Simulation summary

ilmenite-type nickel(II) titanate, substitutional Pd on the Ni site (Pd_Ni), 1/8 substitution by M08-HX (remark: not the ground state; doubtful: the run may have ended in a false, metastable or unconverged electronic or spin state) → theoretical largest energy gap near the Fermi level 6.434 eV, theoretical energy gap between occupied and unoccupied states 6.434 eV, M_tot per cell 12 μ_B
rocksalt cerium antimonide, (0 0 1) slab, film thickness 12.5 Å by optPBE-vdW → vacuum work function 3.8 eV
triclinic Mg7AuC12 (space group P1), pair in the middle configuration by PBEsol (remark: doubtful: the cell isn't fully relaxed) → theoretical largest energy gap near the Fermi level 0.423 eV, theoretical energy gap between occupied and unoccupied states 0.423 eV
B2 VRu, substitutional Sr on the vanadium site (Sr_V), 1/16 substitution by r2SCAN → density of electronic states g(E) within roughly 0.4 eV on either side of the Fermi level 1.285 states/eV per atom
α-magnesium dichloride (space group R-3m), two-dimensional (2D) nanosheet, thickness of 4 layers by rev-vdW-DF2 → theoretical E_g (direct) 5.510 eV; vs experimental value: bulk MgCl2 (R-3m): band gap = 9.2 eV
trigonal RuRhCo (space group P3m1), substitutional Pd on the Rh site (Pd_Rh), 1/9 substitution by PBEsol → substitution energy E_sub 0.2 eV
MnPt2Se6, two-dimensional (2D) nanosheet by r²SCAN+rVV10 → electron affinity 4.9 eV
monoclinic Cu2ZnSiS2Se2 (space group C2), substitutional Cl on the S site (Cl_S), doped with 6.25% chlorine by PBEsol (remark: doubtful: the cells may differ in a second way, such as a distortion that only some of them made, so their differences needn't come from the stated change) → unit-cell edge length a 11.89 angstrom, unit-cell edge length b 5.380 angstrom, lattice constant c 5.385 angstrom, mean distance between the dopant and its 4 nearest neighbours 2.668 angstrom, relative change in volume per atom 1.267 %
tetragonal VAu15Cu16 (space group I4/mmm) by PBEsol+DMFT → largest long-lived d-shell local moment in the paramagnetic state 3.076 μ_B, max. d-shell μ_inst 3.324 μ_B
tetragonal Hf2PdCu (space group P4/mmm), (1 1 0) slab, film thickness 9.2 Å by HSE06 → vacuum work function 4.1 eV
L21 Co2FeAl, substitutional Ru on the Fe site (Ru_Fe), 1/8 substitution by PBEsol → density of electronic states g(E) within roughly 0.4 eV on either side of the Fermi level 0.493 states/eV per atom, spin polarization ratio near the Fermi energy -9.27 %, M_tot per cell 39.1 μ_B, largest local magnetic moment (spin contribution) 2.740 μ_B
tetragonal YZrAs (space group I4/mmm), (1 0 0) slab, film thickness 8.1 Å by r2SCAN → surface energy per unit area 1.5 J m-2